PBEsol predicts that orthorhombic Pb2Si2GeC3 [Fmm2] has an average distance from C to its 4 nearest neighbors of 2.158 Å.
PBE predicts that substitutional Se on the B site (site 2 of 3) in tetragonal YB4 (yttrium tetraboride) [P4/mbm] (sublattice concentration 1/32) (remark: doubtful: it includes the strain energy of another functional's geometry) has a substitutional energy of 7.24 eV.
optB86b-vdW predicts that a 2D sheet of monoclinic ordered W0.5Mo0.5O3 [Pm] (layer count 2) (remark: doubtful) has an IP of 8.90 eV.
HSE06@PBE gives the (111) surface of K2S [Fm-3m] (8.5 Å film) a theoretical direct band gap of 3.006 eV.
MACE-MPA-0 (machine-learned potential) gives the (110) surface of LiPdGa2 [Fm-3m] (6.6 Å film) a γ_surf of 0.68 J m-2.
HSE03 gives alpha-plumbous oxide a theoretical bandgap of 1.81 eV. In experiments on it, the band gap is 1.9 eV (litharge (α, tetragonal)).
HSE06@PBE gives the (010) face of orthorhombic Ta2O5 (ditantalum pentoxide) [Cmmm] (6.6 Å thick film) an IP of 6.85 eV.
RPBE gives the (010) face of orthorhombic Ge2N2O [Cmc21] (11.7 Å thick film) an IP of 6.41 eV.
LDA predicts that a 2D sheet of monoclinic Sn2ZrS6 [C2/m] (layer count 2) has a cleavage energy of 0.23 J m-2.
PBEsol gives the (010) face of orthorhombic NiPtSi2 [Pmc21] (17.4 Å thick film) an electronic DOS in a window of about ±0.2 eV centered on the Fermi energy of 0.422 states/eV per atom.
PBE predicts that the (0001) surface of ScHf3 [P63/mmc] (5.0 Å film) has an avg. NN distance r_NN of 2.925 Å, a geometric slab thickness excluding atomic radii of 2.739 Å and a shortest interatomic contact of 2.890 Å.
LDA predicts that the (10-10) face of wurtzite cadmium(II) telluride [P63mc] (8.1 Å thick film) has a conduction band minimum below the vacuum level of 4.19 eV. When CdTe (cubic, F-43m) is measured, the electron affinity is 4.28 eV.
MACE-MPA-0 (machine-learned potential) predicts that Ba2RuSnO6 [Fm-3m] has an enthalpy of formation of -2.05 eV atom⁻¹.
PBEsol gives rhombohedral ordered Sn0.5Ge0.5Se0.5Te0.5 [R3m] a cell length a of 4.176 Å and a lattice constant c of 20.82 Å.
r2SCAN predicts that the (010) face of Sr2PbO4-type dicadmium stannate (14.9 Å thick film) (remark: doubtful: it includes the strain energy of another functional's geometry) has a γ_surf of 1.11 J m-2.
PBEsol predicts that the (100) surface of NiAg2Cu3 [C2/m] (11.9 Å film) has a workfunction of 4.52 eV.